First-principles data

Formula & Symmetry & System & Functional & Remark & ΔE$_{sub}$ [eV] \\
\hline
tetragonal Be$_{12}$Pd & I4/mmm & Ni$_{Pd}$, sublattice concentration 1/4 & MACE-MPA-0 (machine-learned potential) & - & 0.58 \\
tetragonal Sr$_3$SiO$_5$ & I4/mcm & K$_{Sr}$ (8-fold site), sublattice concentration 1/12 & r²SCAN+D3(BJ)-ATM & doubtful: it includes the strain energy of another functional's geometry & 4.28 \\
orthorhombic BaSr$_2$Pd & Cmcm & Hf$_{Sr}$, sublattice concentration 1/12 & PBEsol & - & 1.54 \\
Ag2HgSnSe4 & Pmn21 & Cd substituting for Hg, 1 in 4 & r2SCAN & - & -1.00 \\
tetragonal Nb$_2$Ni$_2$GeSi & P4mm & Ta$_{Nb}$ (next to 4 Ge, 4 Nb, 4 Ni and 1 Si), sublattice concentration 1/8 & r2SCAN & - & 0.25 \\
NbPd12Sn3 & P4/mmm & Sb substituting for Sn (site 2 of 2), 1 in 6 & OFR2 & doubtful: it includes the strain energy of another functional's geometry & 0.67 \\
InGaSe3 & P21/m & Cd substituting for In, 1 in 8 & PBEsol+D3(BJ) & doubtful: it includes the strain energy of another functional's geometry & 0.76 \\
monoclinic Ta$_6$W$_5$Al & C2/m & Zr$_{W}$ (site 3 of 3), sublattice concentration 1/10 & MS0 & doubtful: it includes the strain energy of another functional's geometry & 0.97 \\
tetragonal ZrPd$_6$Ga & P4/mmm & In$_{Pd}$ (next to 2 Ga, 8 Pd and 2 Zr), sublattice concentration 1/24 & r2SCAN & doubtful & -0.01 \\
monoclinic HfSn$_3$S$_2$Se$_6$ & Pm & Cl$_{S}$ (next to 3 Sn), sublattice concentration 1/8 & r2SCAN & doubtful: it includes the strain energy of another functional's geometry & -0.83 \\
Ca4AsBiO & I4mm & N substituting for O, 1 in 5 & HSE06 & - & 5.06 \\
orthorhombic NaLi$_2$AsO$_4$ & Pmn2$_1$ & N$_{O}$ (site 2 of 3), sublattice concentration 1/16 & r2SCAN & - & 5.09 \\